Calculated properties

1. monoclinic HfO2 (P2_1/c, monoclinic), W_i defect, net spin 1 μB at charge -1 and 0 μB at charge -2: DFT-r2SCAN (remark: the carrier changes its orbital on the way; such barriers missed their lab check, and real ones can be far lower) classical electron-capture energy barrier from the crossing of the configuration-coordinate curves, initial charge -1 0.15 eV, Marcus barrier for electron capture in charge state -1 0.09 eV
2. InGaZnO4 (P2/m, monoclinic), O_i-Ga_Zn associate, with its cations ordered, net spin 1 μB at charge 0 and 0 μB at charge -1: HISS (remark: one charge is never the lowest (negative U); such barriers missed their lab check, and real ones can be far lower) classical electron-capture energy barrier from the crossing of the configuration-coordinate curves, initial charge 0 0.00 eV, Marcus barrier for electron capture in charge state 0 0.00 eV, Eb,p (classical, CC diagram, q = -1 before capture) 0.19 eV, non-radiative hole-capture barrier by Marcus theory, starting from charge state -1 0.03 eV
3. monoclinic ZrO2 (P2_1/c, monoclinic), Ni_Zr defect, net spin 2 μB at charge -2 and 1 μB at charge -3: DFT-r2SCAN (remark: the carrier changes its orbital on the way; one vibration describes it poorly; one charge would lose its carrier to a band; from an extrapolated curve; such barriers missed their lab check, and real ones can be far lower) classical electron-capture energy barrier from the crossing of the configuration-coordinate curves, initial charge -2 0.57 eV, Marcus barrier for electron capture in charge state -2 0.40 eV
4. beta-Si3N4, C_Si defect, net spin 1 μB at charge -1 and 0 μB at charge -2: HISS (remark: one charge is never the lowest (negative U); such barriers missed their lab check, and real ones can be far lower) classical electron-capture energy barrier from the crossing of the configuration-coordinate curves, initial charge -1 0.00 eV, Marcus barrier for electron capture in charge state -1 0.00 eV, non-radiative hole-capture barrier by Marcus theory, starting from charge state -2 1.05 eV
5. beta-Ga2O3 (C2/m, monoclinic), O_i defect, net spin 0 μB at charge 0 and 1 μB at charge -1, in a metastable form at charge 0: DFT-r2SCAN (remark: one charge is never the lowest (negative U); one vibration describes it poorly; from an extrapolated curve; such barriers missed their lab check, and real ones can be far lower) classical electron-capture energy barrier from the crossing of the configuration-coordinate curves, initial charge 0 0.68 eV, Marcus barrier for electron capture in charge state 0 0.43 eV
6. anatase (TiO2), Ni_Ti defect, net spin 0 μB at charge 0 and 1 μB at charge -1: DD-r²SCAN (remark: the same atoms are lower as another defect; the host also self-traps holes; such barriers missed their lab check, and real ones can be far lower) Eb,p (classical, CC diagram, q = -1 before capture) 0.03 eV, non-radiative hole-capture barrier by Marcus theory, starting from charge state -1 0.02 eV
7. corundum (Al2O3), Ta_i defect, net spin 2 μB at charge -1 and 1 μB at charge -2, in a metastable form at charge -1: DFT-HSE06 (remark: one charge is never the lowest (negative U); such barriers missed their lab check, and real ones can be far lower) classical electron-capture energy barrier from the crossing of the configuration-coordinate curves, initial charge -1 0.20 eV, Marcus barrier for electron capture in charge state -1 0.18 eV
8. BN (F-43m), interstitial B, net spin 1 μB at charge 0 and 0 μB at charge -1: DD-r²SCAN (remark: such barriers missed their lab check, and real ones can be far lower) classical electron-capture energy barrier from the crossing of the configuration-coordinate curves, initial charge 0 0.78 eV, Marcus barrier for electron capture in charge state 0 0.71 eV
9. wurtzite GaN (P63mc), O on N's site next to interstitial H, net spin 0 μB at charge +2 and 1 μB at charge +1, in a metastable form at charge +2: DFT-HSE06 (remark: one charge is never the lowest (negative U); the pair isn't bound at some charges; from an extrapolated curve; such barriers missed their lab check, and real ones can be far lower) classical electron-capture energy barrier from the crossing of the configuration-coordinate curves, initial charge +2 0.10 eV, Marcus barrier for electron capture in charge state +2 0.12 eV, non-radiative hole-capture barrier by Marcus theory, starting from charge state +1 0.93 eV
10. low quartz (SiO2), V_O-C_O associate, net spin 1 μB at charge -1 and 0 μB at charge -2: DFT-r2SCAN (remark: such barriers missed their lab check, and real ones can be far lower) classical electron-capture energy barrier from the crossing of the configuration-coordinate curves, initial charge -1 0.02 eV, Marcus barrier for electron capture in charge state -1 0.02 eV
11. bixbyite In2O3, V_In-Ga_In associate, on the In site with 6 O neighbours at a mean 2.19 Å and the In site with 6 O neighbours at a mean 2.19 Å, net spin 2 μB at charge +1 and 1 μB at charge 0: DFT-r2SCAN (remark: the same atoms are lower as another defect; such barriers missed their lab check, and real ones can be far lower) classical electron-capture energy barrier from the crossing of the configuration-coordinate curves, initial charge +1 0.45 eV, Marcus barrier for electron capture in charge state +1 0.59 eV
12. 4H-SiC, Sc_Si-P_C associate, on the quasi-cubic site of C and the quasi-cubic site of Si, net spin 1 μB at charge +1 and 0 μB at charge 0: DFT-HSE06 (remark: such barriers missed their lab check, and real ones can be far lower) Eb,p (classical, CC diagram, q = 0 before capture) 0.00 eV, non-radiative hole-capture barrier by Marcus theory, starting from charge state 0 0.00 eV
13. ZB GaAs, Na_Ga defect, net spin 0 μB at charge 0 and 1 μB at charge -1: DFT-r2SCAN (remark: the spin is unsure; may be a broken-symmetry spin state; depends on the cell's size; from an extrapolated curve; such barriers missed their lab check, and real ones can be far lower) Eb,p (classical, CC diagram, q = -1 before capture) 0.02 eV, non-radiative hole-capture barrier by Marcus theory, starting from charge state -1 0.01 eV